Simulation summary

bare Mo(110), reaction N2H4 → NHNH2* + H* (dissociative adsorption), 1.12 nm² cell
functional: rev-vdW-DF2//r²SCAN+rVV10
remark: r2SCAN+rVV10 missed its lab check on barriers
Ea from the adsorbed state: 0.58 eV
apparent activation energy (TS relative to the separated reactants): -1.16 eV
activation energy of the reverse reaction: 1.83 eV